DFT results

Q: What does HSE give for In3B4P4As3 in R3m?
A: The formation energy is -0.08 eV per atom.